Computed values

Q: What does DFT (r2SCAN) give for monoclinic (P21/c) Hf0.5Zr0.5O2 with Cr on 18.8% of the cation sites and compensating vacancies on 4.69% of the O sites (stress-free, one quasi-random Hf13Zr13Cr6O61 cell) (remark: not checked against measurements)?
A: The intermediate-length cell edge in the pseudocubic setting is 5.114 angstrom and the long-axis lattice parameter of the pseudocubic cell is 5.281 angstrom.